DFT results

SrPd2BiP [I4mm], (110) surface, 6.6 Å film | MACE-MPA-0 (machine-learned potential) | surface energy: 0.62 J/m2
Ni2MnIn [Fm-3m], (110) surface, 6.4 Å film | DFT-PBE | density of states within about 0.2 eV of the Fermi level: 0.740 states/eV per atom | spin polarisation near the Fermi level: -21.10 %
CoAgSi4 [R-3m], neutral Ag interstitial, 24-atom cell | DFT-PBEsol | density of states within about 0.4 eV of the Fermi level: 0.284 states/eV per atom
LiRhF6 [No. 148], Ir_Rh, 1/4 substitution | DFT-PBE (remark: doubtful: the run may have ended in a false, metastable or unconverged electronic or spin state) | density of states within about 0.4 eV of the Fermi level: 0.643 states/eV per atom | spin polarisation near the Fermi level: -52.99 % | net spin moment of the cell: 5.801 μB | largest spin moment on one atom: 1.123 μB